Calculated properties

With DFT-r2SCAN, we obtain for Hf2GeSi [P21/m] an interband part of Im ε(ω) at a photon energy of 0.5 eV of 72, an interband part of Im ε(ω) at a photon energy of 0.75 eV of 55, an interband part of Im ε(ω) at a photon energy of 1 eV of 37, an interband part of Im ε(ω) at a photon energy of 1.25 eV of 31, an interband part of Im ε(ω) at a photon energy of 1.5 eV of 26 and an interband part of Im ε(ω) at a photon energy of 2 eV of 20.

With DFT-r2SCAN, we obtain for InCu5Ba [I-4m2] an interband part of Im ε(ω) at a photon energy of 0.5 eV of 96, an interband part of Im ε(ω) at a photon energy of 0.75 eV of 60, an interband part of Im ε(ω) at a photon energy of 1 eV of 35, an interband part of Im ε(ω) at a photon energy of 1.25 eV of 28, an interband part of Im ε(ω) at a photon energy of 1.5 eV of 27 and an interband part of Im ε(ω) at a photon energy of 2 eV of 11.

With DFT-r2SCAN, we obtain for Pd12Ga3Al [P4/mmm] an interband part of Im ε(ω) at a photon energy of 0.5 eV of 42, an interband part of Im ε(ω) at a photon energy of 0.75 eV of 28, an interband part of Im ε(ω) at a photon energy of 1 eV of 23, an interband part of Im ε(ω) at a photon energy of 1.25 eV of 26, an interband part of Im ε(ω) at a photon energy of 1.5 eV of 24 and an interband part of Im ε(ω) at a photon energy of 2 eV of 32.

Calculations on Cu4PtNb [F-43m] with DFT-r2SCAN yield an interband part of Im ε(ω) at a photon energy of 3 eV of 24 and an interband part of Im ε(ω) at a photon energy of 5 eV of 8.0.

Calculations on Ni4Sc7Y3 [C2/m] with DFT-r2SCAN yield an interband part of Im ε(ω) at a photon energy of 3 eV of 12 and an interband part of Im ε(ω) at a photon energy of 5 eV of 5.3.

With DFT-r2SCAN, we obtain for Mg2RuRhAs2 [Ibam] an interband part of Im ε(ω) at a photon energy of 3 eV of 12 and an interband part of Im ε(ω) at a photon energy of 5 eV of 10.

With DFT-r2SCAN, we obtain for Na3N (trisodium nitride) [P6/mmm] an interband part of Im ε(ω) at a photon energy of 3 eV of 8.0 and an interband part of Im ε(ω) at a photon energy of 5 eV of 1.4.

Calculations on Ir2SrSb2 [C2/m] with DFT-r2SCAN yield an interband part of Im ε(ω) at a photon energy of 3 eV of 11 and an interband part of Im ε(ω) at a photon energy of 5 eV of 7.0.

Calculations on Y6Sb3AsS2 [C2/m] with r²SCAN+rVV10 yield an interband part of Im ε(ω) at a photon energy of 3 eV of 10 and an interband part of Im ε(ω) at a photon energy of 5 eV of 7.9.

With DFT-r2SCAN, we obtain for Sr2Pt4Zn3Si [P-4m2] an interband part of Im ε(ω) at a photon energy of 3 eV of 8.7 and an interband part of Im ε(ω) at a photon energy of 5 eV of 4.6.

Calculations on In4Au3Ba [P4/mmm] with DFT-r2SCAN yield an interband part of Im ε(ω) at a photon energy of 3 eV of 9.4 and an interband part of Im ε(ω) at a photon energy of 5 eV of 3.7.

With DFT-r2SCAN, we obtain for ScAu2Sn [Fm-3m] an interband part of Im ε(ω) at a photon energy of 3 eV of 9.9 and an interband part of Im ε(ω) at a photon energy of 5 eV of 7.7.

Calculations on Zn16MgCa2 [R3m] with DFT-r2SCAN yield an interband part of Im ε(ω) at a photon energy of 3 eV of 13 and an interband part of Im ε(ω) at a photon energy of 5 eV of 3.5.

With DFT-r2SCAN, we obtain for Y3HfRu4 [R-3m] an interband part of Im ε(ω) at a photon energy of 0.5 eV of 38, an interband part of Im ε(ω) at a photon energy of 0.75 eV of 16, an interband part of Im ε(ω) at a photon energy of 1 eV of 7.7, an interband part of Im ε(ω) at a photon energy of 1.25 eV of 10, an interband part of Im ε(ω) at a photon energy of 1.5 eV of 11 and an interband part of Im ε(ω) at a photon energy of 2 eV of 15.

Calculations on Rh2ScSi2 [I4/mmm] with DFT-r2SCAN yield an interband part of Im ε(ω) at a photon energy of 0.5 eV of 43, an interband part of Im ε(ω) at a photon energy of 0.75 eV of 35, an interband part of Im ε(ω) at a photon energy of 1 eV of 32, an interband part of Im ε(ω) at a photon energy of 1.25 eV of 25, an interband part of Im ε(ω) at a photon energy of 1.5 eV of 22 and an interband part of Im ε(ω) at a photon energy of 2 eV of 19.

With DFT-r2SCAN, we obtain for Ni4Sr3Ge4 [Immm] an interband part of Im ε(ω) at a photon energy of 3 eV of 6.5 and an interband part of Im ε(ω) at a photon energy of 5 eV of 6.2.